detailed balance with unit sticking on optB88-vdW//rev-vdW-DF2 run on SiH2I2 adsorption on Ru/Si-terminated CsCl-type RuSi(110) (remark: the same calculation in rev-vdW-DF2 missed its lab check on binding energies) finished: common logarithm of the desorption rate coefficient k_des in s⁻¹ at 200 °C = -1.1, common logarithm of the desorption rate coefficient k_des in s⁻¹ at 300 °C = 2.1, common logarithm of the desorption rate coefficient k_des in s⁻¹ at 400 °C = 4.2
detailed balance with unit sticking on optB88-vdW//rev-vdW-DF2 run on cyclo[CH2CH2CH2CH2CH2CH2] adsorbed on Mo/N-terminated β-Mo2N(001) (remark: the same calculation in rev-vdW-DF2 missed its lab check on binding energies) finished: common logarithm of the desorption rate coefficient k_des in s⁻¹ at 200 °C = 7.1, common logarithm of the desorption rate coefficient k_des in s⁻¹ at 300 °C = 8.5, common logarithm of the desorption rate coefficient k_des in s⁻¹ at 400 °C = 9.5
detailed balance with unit sticking on rev-vdW-DF2 run on AlF3 adsorbed on Rh(111) (remark: this method missed its lab check on binding energies) finished: common logarithm of the desorption rate coefficient k_des in s⁻¹ at 200 °C = 3.2, common logarithm of the desorption rate coefficient k_des in s⁻¹ at 300 °C = 5.4, common logarithm of the desorption rate coefficient k_des in s⁻¹ at 400 °C = 6.9
detailed balance with unit sticking on optB88-vdW//rev-vdW-DF2 run on Ni(dmap)2 adsorbed on Si-terminated NiSi2(111), dmap: 1-dimethylamino-2-propoxide (remark: the same calculation in rev-vdW-DF2 missed its lab check on binding energies) finished: common logarithm of the desorption rate coefficient k_des in s⁻¹ at 200 °C = 1.5, common logarithm of the desorption rate coefficient k_des in s⁻¹ at 300 °C = 4.4, common logarithm of the desorption rate coefficient k_des in s⁻¹ at 400 °C = 6.4
detailed balance with unit sticking on optB88-vdW//rev-vdW-DF2 run on BH2OC(CH3)(CHC(CH3)(O)) on the (110) surface of molybdenum (remark: the same calculation in rev-vdW-DF2 missed its lab check on binding energies) finished: common logarithm of the desorption rate coefficient k_des in s⁻¹ at 200 °C = -15.1, common logarithm of the desorption rate coefficient k_des in s⁻¹ at 300 °C = -9.0, common logarithm of the desorption rate coefficient k_des in s⁻¹ at 400 °C = -4.7
detailed balance with unit sticking on optB88-vdW//rev-vdW-DF2 run on Ti(N(CH3)2)4 adsorbed on Si-terminated C49-TiSi2(021) (axes a < c < b) (remark: the same calculation in rev-vdW-DF2 missed its lab check on binding energies) finished: common logarithm of the desorption rate coefficient k_des in s⁻¹ at 200 °C = 5.8, common logarithm of the desorption rate coefficient k_des in s⁻¹ at 300 °C = 8.8, common logarithm of the desorption rate coefficient k_des in s⁻¹ at 400 °C = 11.0
detailed balance with unit sticking on rev-vdW-DF2 run on MoF4 adsorbate on Mo3Si(110), Si-terminated (remark: this method missed its lab check on binding energies; a bond is so stretched that an adsorbate may be little more than its pieces) finished: common logarithm of the desorption rate coefficient k_des in s⁻¹ at 200 °C = -16.4, common logarithm of the desorption rate coefficient k_des in s⁻¹ at 300 °C = -10.3, common logarithm of the desorption rate coefficient k_des in s⁻¹ at 400 °C = -6.0
detailed balance with unit sticking on r²SCAN+rVV10//rev-vdW-DF2 run on SiI4 on tetragonal WSi2(112) with Si termination (remark: the same calculation in rev-vdW-DF2 missed its lab check on binding energies; a pose with a barely broken bond is lower; some starts fell apart, so it may be short-lived) finished: common logarithm of the desorption rate coefficient k_des in s⁻¹ at 200 °C = 9.2, common logarithm of the desorption rate coefficient k_des in s⁻¹ at 300 °C = 10.5, common logarithm of the desorption rate coefficient k_des in s⁻¹ at 400 °C = 11.4
detailed balance with unit sticking on rev-vdW-DF2 run on CH3OH adsorbate on the Al/Ir-terminated IrAl(110) facet (remark: this method missed its lab check on binding energies) finished: common logarithm of the desorption rate coefficient k_des in s⁻¹ at 200 °C = 8.5, common logarithm of the desorption rate coefficient k_des in s⁻¹ at 300 °C = 9.8, common logarithm of the desorption rate coefficient k_des in s⁻¹ at 400 °C = 10.6
detailed balance with unit sticking on optB88-vdW//rev-vdW-DF2 run on H2O2 adsorbate on Ni(111) (remark: the same calculation in rev-vdW-DF2 missed its lab check on binding energies) finished: common logarithm of the desorption rate coefficient k_des in s⁻¹ at 200 °C = 9.4, common logarithm of the desorption rate coefficient k_des in s⁻¹ at 300 °C = 10.4, common logarithm of the desorption rate coefficient k_des in s⁻¹ at 400 °C = 11.0
detailed balance with unit sticking on r²SCAN+rVV10//rev-vdW-DF2 run on IrF4 adsorbed on Ir(211) (remark: the same calculation in rev-vdW-DF2 missed its lab check on binding energies; some starts fell apart, so it may be short-lived) finished: common logarithm of the desorption rate coefficient k_des in s⁻¹ at 200 °C = -19.9, common logarithm of the desorption rate coefficient k_des in s⁻¹ at 300 °C = -13.5, common logarithm of the desorption rate coefficient k_des in s⁻¹ at 400 °C = -9.0
detailed balance with unit sticking on r²SCAN+rVV10//rev-vdW-DF2 run on CH3OH on the Sc/Si-terminated ScSi(010) surface (c < a < b setting) (remark: the same calculation in rev-vdW-DF2 missed its lab check on binding energies; the program warned about an electronic state) finished: common logarithm of the desorption rate coefficient k_des in s⁻¹ at 200 °C = 5.7, common logarithm of the desorption rate coefficient k_des in s⁻¹ at 300 °C = 7.4, common logarithm of the desorption rate coefficient k_des in s⁻¹ at 400 °C = 8.5